First-principles data

Calculations on Sr2Pt4Si3 (space group I-4m2) (ε_biax = -3% in the (100) plane) with MACE-MPA-0 (machine-learned potential) yield an energy difference ΔE with respect to the unstrained lattice of 21.58 meV per atom and an average in-plane stress (tensile positive) of -6.124 GPa.
Calculations on BiAsTe3 (space group C2/m) with r2SCAN+D3(BJ) yield a VRH shear modulus G of 17.75 GPa, an E_VRH of 44.37 GPa and a Poisson's ratio (Voigt–Reuss–Hill average) of 0.250.
With r²SCAN, we obtain for NbMnFe (space group Imma) (remark: doubtful: a missing or small moment may come from starting with too little spin, or none) a ΔHf of 0.19 eV/atom.
Calculations on BeNa2F4 (space group I-42m) with r2SCAN+D3(BJ) yield an electron band mass of 0.62 m₀.
Calculations on FrK2AgAu2P2 (space group C2/m) with r²SCAN yield a hole effective mass (harmonic mean over directions) of 0.371 m₀ and an optical transition energy (median) of 3.731 eV.
With PBEsol, we obtain for plutonium monoarsenide (PuAs) (space group Fm-3m) a DOS near EF (about ±0.2 eV) of 3.602 states/eV per atom, an average Fermi velocity of 0.743 10⁵ m/s, a spin polarization near EF of 97.07 %, a VRH shear modulus G of 50.16 GPa, an E_VRH of 125.9 GPa and a C11 of 236.6 GPa.
Calculations on Fe4Ni5 (space group I4/mmm) with HSE06 (remark: doubtful: it relaxed to a cell whose proportions differ from the given one's by over 8%) yield a volume per atom of 11.7 Å³/atom.
With PBEsol, we obtain for Mg2Cd2ZnSe5 (space group Cm) a volume per atom of 26.2 Å³/atom.
With r²SCAN, we obtain for Bi2RuTiO6 (space group R-3m) a ΔHf of -1.64 eV/atom.
Calculations on Bi3GaS3Te3 (space group Pm) with rev-vdW-DF2 yield an optical transition energy (median) of 2.529 eV.
Calculations on ZrVSi2O7 (space group C2) (in the ferromagnetic phase) with r²SCAN yield a largest single-site spin moment (m_max) of 2.627 μB.
Calculations on CaPdPb4 (space group Cmcm) with r²SCAN yield a ΔHf of -0.33 eV/atom.